DFT results

r2SCAN on HSE06 geometries gives Al$_\text{Hf}$-N$_\text{O}$ in baddeleyite-type HfO$_{2}$ (charge +3, spin 1/2, on the O site with 3 Hf at a mean 2.08 Å, about C1 symmetry, nucleus: Hf with 6 O at 2.00 to 2.24 Å and 1 N at 2.84 Å, 2.84 Å from the atom with the most spin) (remark: the isotropic part lacks core polarization) an isotropic ¹⁷⁷Hf hyperfine coupling a of -1.52 MHz and an axial ¹⁷⁷Hf hyperfine coupling b (A∥ = a + 2b) of 1.75 MHz.
PBE0-D3(BJ) predicts that gaseous OsO2 has a dipole moment of 1.89 D, a HOMO energy of -7.91 eV, a computed HOMO-LUMO gap of 3.59 eV, a zero-point energy of 13.9 kJ/mol, a standard entropy at 298 K of 283 J/(mol K) and a harmonic wavenumber of the strongest infrared band of 1009 cm-1.
HSE06 predicts that Mg$_\text{Si}$-V$_\text{O}$ in α-quartz SiO$_{2}$ in P3$_{2}$21 (charge -1, spin 1/2, about C1 symmetry, nucleus: O with 1 Si at 1.56 Å and 1 Mg at 1.85 Å, 3.99 Å from the atom with the most spin) has a net p spin on the atom (in its PAW sphere) of 0.006 electrons.
rev-vdW-DF2 predicts that cyclo[CCH$_{2}$CHCHCHCHCHCH] adsorbed on θ-phase CuAl$_{2}$(001) with Al termination has a shortest bond from adsorbate C to surface Al of 1.97 Å and a longest C-C bond length within the adsorbate of 1.55 Å.
r2SCAN with a full core hole predicts that an O atom (neighbours Zn at 1.99 Å (which has 4 O), In at 2.07 Å (5 O), In at 2.13 Å (6 O), Ga at 2.25 Å (5 O)) in amorphous In-Ga-Zn oxide (In:Ga:Zn = 1:1:2) (defect-free, quenched sample 3, 1 eV broadening, energy scale calibrated to ZnO's measured peak) (remark: such values missed their lab check; a learned potential made the glass) has an onset of the O K-edge absorption (where the cross-section reaches 0.25 Mb) of 531.79 eV, a centroid of the O K-edge absorption (over 528 to 548 eV) of 538.51 eV, a peak energy of the O K-edge absorption (1st of 2 peaks) of 533.5 eV and a peak energy of the O K-edge absorption (2nd of 2 peaks) of 539.9 eV.
r²SCAN predicts that an O atom (bonded to 2 In and 1 Ga; 4.00 Å from the defect) at an O vacancy (charge +2; the missing O was bonded to 1 In and 2 Ga; nearest metals In at 2.2 Å, Ga at 2.7 Å, Ga at 2.8 Å, In at 3.3 Å and Ga at 3.5 Å) in amorphous indium gallium zinc oxide with an atomic ratio of In:Ga:Zn = 1:4:1 (remark: not checked against measurements; a learned potential made the glass; without the cell's charged background, about 0.2 eV higher per unit of positive charge; with the core hole its sign may differ) has an initial-state O 1s binding-energy shift (relative to its element's mean in the defect-free film) of -1.02 eV and an initial-state O 1s binding-energy shift (relative to the same atom without the defect) of -0.08 eV.
scalar-relativistic r2SCAN gives a two-atom system of uncharged Cl and Cd in free space (lowest unrestricted SCF solution located) an expectation value of S² (1.3 Å apart) of 0.75, an expectation value of S² (1.4 Å apart) of 0.75, an expectation value of S² (1.5 Å apart) of 0.75, an expectation value of S² (1.6 Å apart) of 0.75, an expectation value of S² (1.8 Å apart) of 0.75 and an expectation value of S² (2 Å apart) of 0.75.
r²SCAN predicts that an O atom (bonded to 3 In and 1 Ga at 1.90 to 2.45 Å) in indium gallium oxide (amorphous, 2 In per 1 Ga) (undefected host, quenched structure no. 2) (remark: such values missed their lab check; a learned potential made the glass) has a quadrupole coupling C_Q of ¹⁷O of 1.62 MHz and a field-gradient asymmetry η of 0.70.